Simulation summary

An O atom (bonded to 2 Ga and 1 Zn at 1.84 to 2.02 Å) in amorphous Ga-Zn oxide (Ga:Zn = 5:1) (defect-free, quenched sample 6) was studied in HSE06 on r²SCAN geometries (remark: such values missed their lab check; a learned potential made the glass), where its oxygen-17 quadrupolar coupling C_Q equals 5.63 MHz.
An O atom (bonded to 2 In and 2 Zn; to 2 In and 1 Zn without the defect; 2.90 Å from the defect) at an O vacancy holding two H (charge +2; as one H on metal and a hydroxyl; the missing O was bonded to 3 In and 1 Zn; nearest metals In at 2.1 Å, In at 2.3 Å, Zn at 2.3 Å, In at 2.6 Å and Ga at 3.3 Å) in amorphous In-Ga-Zn-O (In:Ga:Zn = 4:1:1) was studied in LAK on r²SCAN geometries (remark: such values missed their lab check; a learned potential made the glass; the sign means little, as η is near 1), where its oxygen-17 quadrupolar coupling C_Q equals -2.10 MHz.
An O atom (bonded to 1 Ga and 2 Zn; 3.89 Å from the defect) at an O vacancy with two H 3.4 and 5.8 Å away (charge +2; as one H on metal and a hydroxyl; the missing O was bonded to 2 Ga and 1 Zn; the metals nearest to the vacant site are Ga at 1.7 Å, Ga at 2.0 Å, Zn at 2.2 Å, Ga at 3.3 Å and Zn at 3.4 Å) in amorphous oxide of Ga and Zn in the atomic ratio 2:1 was studied in HSE06 on r²SCAN geometries (remark: such values missed their lab check; a learned potential made the glass; includes a lasting rearrangement of the glass), where its oxygen-17 quadrupolar coupling C_Q equals 5.62 MHz.
An O atom (bonded to 3 In and 1 Zn; 3.49 Å from the defect) at an O vacancy (charge +2; the missing O was bonded to 4 In; nearest metals In at 2.3 Å, In at 2.5 Å, In at 2.5 Å, In at 3.1 Å and In at 3.6 Å) in amorphous In-Ga-Zn-O (In:Ga:Zn = 10:1:1) was studied in HSE06 on r²SCAN geometries (remark: such values missed their lab check; a learned potential made the glass), where its oxygen-17 quadrupolar coupling C_Q equals -1.84 MHz.
Within HSE06 on r²SCAN geometries, an O atom (bonded to 1 In and 3 Zn at 1.94 to 2.10 Å) (the lower in coupling of 2 such) in amorphous In-Zn oxide (In:Zn = 1:2) (defect-free, quenched sample 4) (remark: such values missed their lab check; a learned potential made the glass) is found to have an oxygen-17 quadrupolar coupling C_Q of -3.46 MHz.
An O atom (bonded to 4 Ga; to 3 Ga without the defect; 3.75 Å from the defect) at an O vacancy (charge +2; the missing O was bonded to 3 Ga; nearest metals Ga at 2.2 Å, Ga at 2.5 Å, Ga at 2.5 Å, Ga at 3.0 Å and Ga at 3.6 Å) in amorphous Ga2O3 was studied in HSE06 on r²SCAN geometries (remark: such values missed their lab check; a learned potential made the glass), where its oxygen-17 quadrupolar coupling C_Q equals 3.24 MHz.
An O atom (bonded to 2 In and 1 Ga at 1.90 to 2.10 Å) in amorphous oxide of In and Ga in the atomic ratio 1:2 (defect-free, quenched sample 5) was studied in HSE06 on r²SCAN geometries (remark: such values missed their lab check; a learned potential made the glass), where its oxygen-17 quadrupolar coupling C_Q equals 2.27 MHz.
Within r2SCAN, an O atom (bonded to 2 Ga and 1 Zn; 3.68 Å from the defect) at interstitial H (charge +1; as a hydroxyl; nearest metals Ga at 2.4 Å, In at 2.7 Å, Ga at 3.0 Å, Zn at 3.1 Å and Ga at 3.4 Å) in amorphous In-Ga-Zn-O (In:Ga:Zn = 1:4:1) (remark: such values missed their lab check; a learned potential made the glass) is found to have an oxygen-17 quadrupolar coupling C_Q of 5.34 MHz and a quadrupolar asymmetry parameter ηQ of 0.26.
An O atom (bonded to 4 Ga at 1.95 to 2.11 Å) in amorphous oxide of In and Ga in the atomic ratio 1:5 (defect-free, quenched sample 5) was studied in r2SCAN (remark: such values missed their lab check; a learned potential made the glass), where its oxygen-17 quadrupolar coupling C_Q equals 2.88 MHz and its quadrupolar asymmetry parameter ηQ equals 0.45.
Within HSE06 on r²SCAN geometries, an O atom (bonded to 2 In and 1 Ga; to 3 In and 1 Ga without the defect; 2.74 Å from the defect) at interstitial H (charge -1; as H on metal; nearest metals In at 1.8 Å, In at 1.9 Å, In at 2.9 Å, In at 3.0 Å and Ga at 3.7 Å) in amorphous oxide of In and Ga in the atomic ratio 2:1 (remark: such values missed their lab check; a learned potential made the glass; usually not the lowest form at this charge) is found to have an oxygen-17 quadrupolar coupling C_Q of 5.83 MHz.
Within HSE06 on r²SCAN geometries, an O atom (bonded to 3 In and 1 Zn; 2.91 Å from the defect) at an O vacancy holding one H (charge +1; as H on metal; the missing O was bonded to 2 In and 2 Zn; nearest metals Zn at 1.8 Å, In at 2.0 Å, In at 2.5 Å, Zn at 2.7 Å and In at 3.5 Å) in amorphous In-Ga-Zn oxide (In:Ga:Zn = 2:1:3) (remark: such values missed their lab check; a learned potential made the glass; the sign means little, as η is near 1) is found to have an oxygen-17 quadrupolar coupling C_Q of -2.80 MHz.
Within r2SCAN, an O atom (bonded to 2 In and 2 Zn; 3.09 Å from the defect) at interstitial H (charge -1; as H on metal; nearest metals In at 1.8 Å, In at 1.9 Å, Zn at 2.7 Å, Zn at 3.4 Å and In at 3.4 Å) in amorphous In-Ga-Zn-O (In:Ga:Zn = 5:1:3) (remark: such values missed their lab check; a learned potential made the glass; usually not the lowest form at this charge; includes a lasting rearrangement of the glass) is found to have an oxygen-17 quadrupolar coupling C_Q of 2.78 MHz and a quadrupolar asymmetry parameter ηQ of 0.75.